Calculated properties

ωB97M-V/SMD//B3LYP-D4 run on aqueous cleavage of the Si-O bond of SiF-O at a corner of the cage Si4O6, whose other corners bear H (a cluster model of SiO2) by F⁻, 3 additional explicit water molecules, 1 M etchant, associative mechanism (remark: this method missed its lab check; in ωB97M-V/SMD it lies below a neighboring minimum, so is no barrier from that side) finished: first transition-state free energy referenced to the reactants at infinite separation (silicon–fluorine bond formation, 25 °C) = 36.1 kJ mol⁻¹
PBE0-D3(BJ)/SMD//B3LYP-D4 run on water-induced Si–H scission in the Si model cluster Si(SiH₃)(OH)₂-H under aqueous conditions, associative reaction in pure water with 3 more waters included explicitly (remark: this method missed its lab check; in ωB97M-V/SMD it lies below a neighboring minimum, so is no barrier from that side) finished: ΔG‡(TS1) relative to separated reactants (Si–O formation + 2 H transfers, 25 °C) = 79.0 kJ mol⁻¹
r2SCAN-D4/SMD//B3LYP-D4 run on wet-etch step in which aqueous HF₂⁻ breaks the Si-Ge bond of the SiGe cluster model Si(GeH₃)₂F-GeH₃, 3 additional explicit water molecules, 1 M etchant, associative mechanism (remark: this method missed its lab check; no saddle was found, so a constrained structure stands in for it) finished: first transition-state free energy referenced to the reactants at infinite separation (silicon–fluorine bond formation, 25 °C) = 38.1 kJ mol⁻¹, G(TS2) − G(separated reactants) for the Si–Ge bond-breaking step at 25 °C = 63.1 kJ mol⁻¹, ΔG‡(TS3) relative to separated reactants (Si–F formation + 2 H transfers, 25 °C) = 57.5 kJ mol⁻¹
ωB97M-V/SMD//B3LYP-D4 run on aqueous cleavage of the Si-O bond of Si(OH)2-O in the ring Si(OH)2O(Si(OH)2O)2 (a cluster model of strained SiO2) by water, associative reaction in pure water with 3 more waters included explicitly (remark: this method missed its lab check; in ωB97M-V/SMD it lies below a neighboring minimum, so is no barrier from that side) finished: ΔG‡(TS1) relative to separated reactants (Si–O formation + 2 H transfers, 25 °C) = 72.5 kJ mol⁻¹
ωB97M-V/SMD//B3LYP-D4 run on aqueous cleavage of the Si-Si bond of Si(OSiH3)(SiH3)(OH)-SiH3 (a cluster model of silicon with oxygen) by HF, 3 additional explicit water molecules, 1 M etchant, associative mechanism (remark: this method missed its lab check; in ωB97M-V/SMD it lies below a neighboring minimum, so is no barrier from that side) finished: ΔG‡(TS1) relative to separated reactants (Si–F formation + 2 H transfers, 25 °C) = 46.8 kJ mol⁻¹
ωB97M-V/SMD//B3LYP-D4 run on aqueous cleavage of the Si-N bond of Si(NH2)2-NH in the ring Si(NH2)2NH(SiH2NH)2 (a cluster model of silicon nitride) by F⁻, 3 additional explicit water molecules, 1 M etchant, associative mechanism (remark: this method missed its lab check; in ωB97M-V/SMD it lies below a neighboring minimum, so is no barrier from that side) finished: first transition-state free energy referenced to the reactants at infinite separation (silicon–fluorine bond formation, 25 °C) = 49.6 kJ mol⁻¹
r2SCAN-D4/SMD//B3LYP-D4 run on the aqueous oxidation of the Si-Si bond of SiF-Si across the dimer of a nine-atom cage cut from Si(100) and capped with H (a cluster model of silicon) by H2O2, 3 further explicit waters, etchant at 1 mol/L, multistep oxidation (remark: this method missed its lab check; in ωB97M-V/SMD it lies below a neighboring minimum, so is no barrier from that side) finished: first transition-state free energy with respect to infinitely separated reactants (silicon–oxygen bond formation and hydrogen transfer, 25 °C) = 49.9 kJ mol⁻¹
ωB97M-V/C-PCM//B3LYP-D4 run on wet chemical oxidation of the Si-Ge bond in SiGe (cluster model Si(SiH₃)₂(OH)-GeH₃) by aqueous H₂O₂, 1 M etchant, +3 explicit H2O, multi-step oxidation (remark: this method missed its lab check; in ωB97M-V/SMD it lies below a neighboring minimum, so is no barrier from that side) finished: first transition-state free energy with respect to infinitely separated reactants (silicon–oxygen bond formation and hydrogen transfer, 25 °C) = 72.2 kJ mol⁻¹
r2SCAN-D4/SMD//B3LYP-D4 run on breaking of the silicon–oxygen bond of Si(OSiH₃)F₂-OSiH₃, a cluster mimicking SiO₂, by the F⁻ anion with the NH₄⁺ cation in water, microsolvated by 3 additional H2O, c(preassociated etchant) = 1 mol/L, associative path (remark: this method missed its lab check; in ωB97M-V/SMD it lies below a neighboring minimum, so is no barrier from that side) finished: first transition-state free energy referenced to the reactants at infinite separation (silicon–fluorine bond formation, 25 °C) = 12.3 kJ mol⁻¹, relative Gibbs energy of TS4 (Si-O bond breaking, 25 °C, separated reactants set to zero) = 26.2 kJ mol⁻¹
r2SCAN-D4/SMD//B3LYP-D4 run on aqueous cleavage of the Si-H bond of Si(SiH3)(CH3)(OH)-H (a cluster model of silicon with carbon) by water, associative reaction in pure water with 3 more waters included explicitly (remark: this method missed its lab check; in ωB97M-V/SMD it lies below a neighboring minimum, so is no barrier from that side) finished: first transition-state free energy with respect to infinitely separated reactants (silicon–oxygen bond formation and hydrogen transfer, 25 °C) = 91.0 kJ mol⁻¹
r2SCAN-D4/SMD//B3LYP-D4 run on rupture of the Si–O bond of Si(OH)₂F-OSi(OH)₃ (a molecular model of SiO₂) by F⁻-assisted water attack in aqueous medium, 3 additional explicit water molecules, 1 M etchant, associative mechanism (remark: this method missed its lab check; in ωB97M-V/SMD it lies below a neighboring minimum, so is no barrier from that side) finished: first transition-state free energy referenced to the reactants at infinite separation (silicon–oxygen bond formation, 25 °C) = 6.7 kJ mol⁻¹
PBE0-D3(BJ)/SMD//B3LYP-D4 run on reaction [Ga(OH)₃–OSi(OH)₃]⁻(aq) + HCl(aq) (Ga–O cleavage, Ga silicate cluster model), route starting with metal binding of the new group, in 1 M pre-associated etchant with 3 extra explicit solvent waters (remark: this method missed its lab check; the vibrations don't confirm a saddle; includes the metal's uptake of water; the metal may hold too few waters; forms with a further bridge, which can be much lower, were left out) finished: first transition-state free energy referenced to the reactants at infinite separation (gallium–chlorine bond formation, 25 °C) = -19.9 kJ mol⁻¹
ωB97M-V/C-PCM//B3LYP-D4 run on aqueous-phase water attack on the phosphosilicate glass (PSG) model cluster Si(OH)₃-OPO(OH)₂ with rupture of the Si–O bond, associative reaction in pure water with 3 more waters included explicitly (remark: this method missed its lab check; in ωB97M-V/SMD it lies below a neighboring minimum, so is no barrier from that side) finished: first transition-state free energy referenced to the reactants at infinite separation (silicon–oxygen bond formation, 25 °C) = 9.6 kJ mol⁻¹
r2SCAN-D4/SMD//B3LYP-D4 run on aqueous cleavage of the Si-O bond of SiF2-O in the ring SiF2O(SiH2O) (a cluster model of strained SiO2) by acid hydrolysis with H3O⁺, 3 additional explicit water molecules, 1 M etchant, associative mechanism (remark: this method missed its lab check; no saddle was found, so a constrained structure stands in for it; probably too high, as the hydronium must stay beside the bond) finished: first transition-state free energy referenced to the reactants at infinite separation (silicon–oxygen bond formation, 25 °C) = 34.0 kJ mol⁻¹
DLPNO-CCSD(T)/CBS//B3LYP-D4 plus ωB97M-V/SMD solvation run on wet chemical oxidation of the Ge-Si bond in SiGe (cluster model GeH₂(SiH₃)-SiH₃) by aqueous H₂O₂, 1 M etchant, +3 explicit H2O, multi-step oxidation (remark: this method missed its lab check; in ωB97M-V/SMD it lies below a neighboring minimum, so is no barrier from that side) finished: ΔG‡(TS1) relative to separated reactants (Si–O formation + 2 H transfers, 25 °C) = 114.7 kJ mol⁻¹
PBE0-D3(BJ)/SMD//B3LYP-D4 run on aqueous-phase Ge–H bond breaking induced by OH⁻ in the GeH(SiH₃)F–H cluster representing SiGe, 3 additional explicit water molecules, 1 M etchant, associative mechanism (remark: this method missed its lab check; no saddle was found, so a constrained structure stands in for it) finished: first transition-state free energy referenced to the reactants at infinite separation (germanium–oxygen bond formation, 25 °C) = 39.8 kJ mol⁻¹
DLPNO-CCSD(T)/CBS//B3LYP-D4 plus ωB97M-V/SMD solvation run on wet-etch step in which aqueous HF₂⁻ breaks the Si-Ge bond of the SiGe cluster model SiH₂F-GeH₃, 3 additional explicit water molecules, 1 M etchant, associative mechanism (remark: this method missed its lab check; no saddle was found, so a constrained structure stands in for it) finished: first transition-state free energy referenced to the reactants at infinite separation (silicon–fluorine bond formation, 25 °C) = 30.4 kJ mol⁻¹
LC-ωPBE-D3(BJ)/SMD//B3LYP-D4 run on Si–O bond cleavage in SiF₃-OB(OH)₂ (a borosilicate glass cluster model) by HF₂⁻ in aqueous solution, 3 additional explicit water molecules, 1 M etchant, associative mechanism (remark: this method missed its lab check; no saddle was found, so a constrained structure stands in for it) finished: first transition-state free energy referenced to the reactants at infinite separation (silicon–fluorine bond formation, 25 °C) = 22.2 kJ mol⁻¹
LC-ωPBE-D3(BJ)/SMD//B3LYP-D4 run on wet-chemical Ge-H bond oxidation by aqueous H₂O₂ in a Ge(SiH₃)F₂-H cluster representing SiGe, 1 M etchant, +3 explicit H2O, multi-step oxidation (remark: this method missed its lab check; in ωB97M-V/SMD it lies below a neighboring minimum, so is no barrier from that side) finished: first transition-state free energy with respect to infinitely separated reactants (germanium–oxygen bond formation and hydrogen transfer, 25 °C) = 41.9 kJ mol⁻¹
PBE0-D3(BJ)/SMD//B3LYP-D4 run on rupture of the Si–N linkage of Si(OH)₃–NHSi(OH)₃ (a molecular model of silicon nitride) by HF and H₃O⁺ acting together in water, microsolvated by 3 additional H2O, c(preassociated etchant) = 1 mol/L, associative path (remark: this method missed its lab check; in ωB97M-V/SMD it lies below a neighboring minimum, so is no barrier from that side) finished: ΔG‡(TS1) relative to separated reactants (Si–F formation + 2 H transfers, 25 °C) = 22.9 kJ mol⁻¹
LC-ωPBE-D3(BJ)/SMD//B3LYP-D4 run on the aqueous oxidation of the Ge-Si bond of Ge(OSiH3)3-SiH3 (a cluster model of SiGe under its native oxide) by H2O2, 3 further explicit waters, etchant at 1 mol/L, multistep oxidation (remark: this method missed its lab check; in ωB97M-V/SMD it lies below a neighboring minimum, so is no barrier from that side) finished: first transition-state free energy with respect to infinitely separated reactants (silicon–oxygen bond formation and hydrogen transfer, 25 °C) = 67.2 kJ mol⁻¹
LC-ωPBE-D3(BJ)/SMD//B3LYP-D4 run on aqueous cleavage of the Si-F bond of Si(OSiH3)3-F (a cluster model of fluorinated SiO2) by H3PO4, 3 additional explicit water molecules, 1 M etchant, associative mechanism (remark: this method missed its lab check; in ωB97M-V/SMD it lies below a neighboring minimum, so is no barrier from that side) finished: first transition-state free energy referenced to the reactants at infinite separation (silicon–oxygen bond formation, 25 °C) = 47.6 kJ mol⁻¹
ωB97M-V/SMD//B3LYP-D4 run on GeH(GeH₃)F-GeH₃ + HF reaction in water (Ge-Ge cleavage, Ge cluster model), 3 additional explicit water molecules, 1 M etchant, associative mechanism (remark: this method missed its lab check; in ωB97M-V/SMD it lies below a neighboring minimum, so is no barrier from that side) finished: ΔG‡(TS1) relative to separated reactants (Ge–F formation + 2 H transfers, 25 °C) = 43.5 kJ mol⁻¹, free energy of the second transition state (Ge–Ge bond breaking) with respect to the isolated reactants at 25 °C = 144.0 kJ mol⁻¹, ΔG‡ of TS3 (step with 2 H transfers) with respect to the separated reactants at 25 °C = 141.7 kJ mol⁻¹
LC-ωPBE-D3(BJ)/SMD//B3LYP-D4 run on Si–Si backbond rupture by F⁻ in an aqueous medium at a Si(100) site modeled as SiHF-Si on an edge of a Si10 cage with H termination, 3 additional explicit water molecules, 1 M etchant, associative mechanism (remark: this method missed its lab check; no saddle was found, so a constrained structure stands in for it; in ωB97M-V/SMD it lies below a neighboring minimum, so is no barrier from that side) finished: first transition-state free energy referenced to the reactants at infinite separation (silicon–fluorine bond formation, 25 °C) = 34.4 kJ mol⁻¹
PBE0-D3(BJ)/SMD//B3LYP-D4 run on the aqueous cleavage of the Si-N bond of Si(NHSiH3)2F-NHSiH3 (a cluster model of silicon nitride) by water (helped by H3PO4), 3 further explicit waters, etchant at 1 mol/L, associative path (remark: this method missed its lab check; the vibrations don't confirm a saddle) finished: first transition-state free energy referenced to the reactants at infinite separation (silicon–oxygen bond formation, 25 °C) = 41.7 kJ mol⁻¹
PBE0-D3(BJ)/SMD//B3LYP-D4 run on Si–Si bond oxidation in SiF₃-SiH₃ (Si cluster model) by aqueous HO₂⁻, 1 M etchant, +3 explicit H2O, multi-step oxidation (remark: this method missed its lab check; no saddle was found, so a constrained structure stands in for it) finished: first transition-state free energy referenced to the reactants at infinite separation (silicon–oxygen bond formation, 25 °C) = 29.2 kJ mol⁻¹
PBE0-D3(BJ)/SMD//B3LYP-D4 run on wet-etch step in which aqueous OH⁻ breaks the Ge-Si bond of the SiGe cluster model GeF₃-SiH₃, 3 additional explicit water molecules, 1 M etchant, associative mechanism (remark: this method missed its lab check; no saddle was found, so a constrained structure stands in for it; in ωB97M-V/SMD it lies below a neighboring minimum, so is no barrier from that side) finished: first transition-state free energy with respect to infinitely separated reactants (germanium–oxygen bond formation and hydrogen transfer, 25 °C) = 33.8 kJ mol⁻¹
ωB97M-V/SMD//B3LYP-D4 run on wet-chemical oxidation of the silicon–germanium bond in SiH(GeH₃)(OH)–GeH₃ (SiGe cluster model) by aqueous peracetic acid, 1 M etchant, +3 explicit H2O, multi-step oxidation (remark: this method missed its lab check; in ωB97M-V/SMD it lies below a neighboring minimum, so is no barrier from that side) finished: ΔG‡(TS1) relative to separated reactants (Si–O formation + 2 H transfers, 25 °C) = 68.9 kJ mol⁻¹, G_rel of the 2nd TS (2 H transfers, T = 25 °C, zero at isolated reactants) = 65.0 kJ mol⁻¹
PBE0-D3(BJ)/SMD//B3LYP-D4 run on the aqueous oxidation of the Si-Ge bond of SiH2(OH)-Ge(SiH3)3 (a cluster model of SiGe) by peracetic acid, 3 further explicit waters, etchant at 1 mol/L, multistep oxidation (remark: this method missed its lab check; in ωB97M-V/SMD it lies below a neighboring minimum, so is no barrier from that side) finished: first transition-state free energy with respect to infinitely separated reactants (silicon–oxygen bond formation and hydrogen transfer, 25 °C) = 62.9 kJ mol⁻¹
ωB97M-V/SMD//B3LYP-D4 run on wet chemical oxidation of the Si-Ge bond in SiGe (cluster model SiH(OH)₂-GeH₃) by aqueous H₂O₂, 1 M etchant, +3 explicit H2O, multi-step oxidation (remark: this method missed its lab check; in ωB97M-V/SMD it lies below a neighboring minimum, so is no barrier from that side) finished: first transition-state free energy with respect to infinitely separated reactants (silicon–oxygen bond formation and hydrogen transfer, 25 °C) = 75.3 kJ mol⁻¹, G_rel of the 2nd TS (2 H transfers, T = 25 °C, zero at isolated reactants) = 71.2 kJ mol⁻¹
ωB97M-V/SMD//B3LYP-D4 run on the aqueous oxidation of the Si-Ge bond of SiH2(OH)-Ge(GeH3)3 (a cluster model of SiGe) by H2O2, 3 further explicit waters, etchant at 1 mol/L, multistep oxidation (remark: this method missed its lab check; in ωB97M-V/SMD it lies below a neighboring minimum, so is no barrier from that side) finished: ΔG‡(TS1) relative to separated reactants (Si–O formation + 2 H transfers, 25 °C) = 75.2 kJ mol⁻¹, G_rel of the 2nd TS (2 H transfers, T = 25 °C, zero at isolated reactants) = 72.9 kJ mol⁻¹
PBE0-D3(BJ)/SMD//B3LYP-D4 run on acid hydrolysis of the P–O bond in PO(OH)₂-OPO(OH)₂ (a cluster model of phosphosilicate glass) by H₃O⁺ in aqueous solution, 3 additional explicit water molecules, 1 M etchant, associative mechanism (remark: this method missed its lab check; in ωB97M-V/SMD it lies below a neighboring minimum, so is no barrier from that side; probably too high, as the hydronium must stay beside the bond) finished: first transition-state free energy with respect to infinitely separated reactants (phosphorus–oxygen bond formation and hydrogen transfer, 25 °C) = 71.2 kJ mol⁻¹